| Crystal | Symmetry | Case | Method | Remark | Result |
|---|---|---|---|---|---|
| monoclinic TaWSi4 (tantalum tungsten silicide) | C2/m | uniaxial strain ε = +3% along [100] | GGA-PBEsol | - | density of states within about 0.2 eV of the Fermi energy 0.255 states/eV per atom |
| orthorhombic RuWO5 (ruthenium tungsten oxide) | Amm2 | (010) plane strained biaxially by +0.75% | r²SCAN | - | density of states within about 0.2 eV of the Fermi energy 0.254 states/eV per atom; strain energy per atom 2.241 meV/atom; average of the two in-plane principal stresses (tension taken as positive) 4.018 GPa |
| tetragonal Pt-Cu-In compound Pt2CuIn | P4/mmm | - | PW91 | - | density of states within about 0.2 eV of the Fermi energy 0.270 states/eV per atom; average band velocity magnitude at EF 5.728 10⁵ m/s |
| hexagonal TaHfC2 (tantalum hafnium carbide) | P6_3mc | - | GGA-PBE | doubtful | density of states within about 0.2 eV of the Fermi energy 0.392 states/eV per atom |
| PtBi2 | P31m | -1.5% biaxial strain in the (0001) plane | GGA-PBEsol | - | density of states within about 0.2 eV of the Fermi energy 0.354 states/eV per atom; average of the two in-plane principal stresses (tension taken as positive) -1.775 GPa |
| monoclinic ordered CoNiGe0.5Si1.5 | Pm | in the Co2Pt2GeSi3 lattice | GGA-PBEsol | - | density of states within about 0.2 eV of the Fermi energy 0.391 states/eV per atom |
| orthorhombic W-Ag compound WAg | Cmmm | - | revPBE | - | density of states within about 0.2 eV of the Fermi energy 0.665 states/eV per atom; average band velocity magnitude at EF 5.797 10⁵ m/s |
| monoclinic V-Nb compound VNb | P2_1/m | - | GGA-PBEsol | - | density of states within about 0.2 eV of the Fermi energy 1.553 states/eV per atom; average band velocity magnitude at EF 3.180 10⁵ m/s |
| trigonal As1 Ga3 P1 Sb1 | P3m1 | - | GGA-PBEsol | - | density of states within about 0.2 eV of the Fermi energy 0.030 states/eV per atom |
| trigonal As1 N1 Pb1 Zr1 | P3m1 | external pressure of 4 GPa | DFT-LDA | - | density of states within about 0.2 eV of the Fermi energy 0.400 states/eV per atom; average band velocity magnitude at EF 7.183 10⁵ m/s |
| rhombohedral Ti-W compound TiW | R-3m | - | r²SCAN | - | density of states within about 0.2 eV of the Fermi energy 1.401 states/eV per atom; average band velocity magnitude at EF 3.875 10⁵ m/s |
| In2AsN | P-4m2 | -3% biaxial strain in the (001) plane, other dimensions held | PBE+D3(BJ) | doubtful | density of states within about 0.2 eV of the Fermi energy 0.154 states/eV per atom |